Computed values

Crystal; Functional; Remark; Distance to the nearest Mo atom (at its lowest site) [Å]; Height above the clean surface's outermost atom (at its lowest site) [Å]; Bader charge (at its lowest site) [e]; Magnitude of its Hirshfeld spin moment (at its lowest site) [μB]
single Sb adatom on the Mo(211) surface; r2SCAN+rVV10; the slab's magnetism may be an artefact; 2.77; 1.45; -0.57; 0.00